When an ordered monolayer of the thiol C10H5F17S (R-SH → RS* + H*, R = 1H,1H,2H,2H-perfluorodecyl, H* on a surface anion) on bare hexagonal La2O3(0001) (2.49 molecules/nm², 1 per cell) is calculated with BEEF-vdW on rev-vdW-DF2 geometries (remark: this kind of calculation missed its lab check; such changes were mostly too negative; includes a rearrangement of the surface), the work function shift relative to the uncoated surface, from the vacuum potential step in the absence of band bending is 0.09 eV.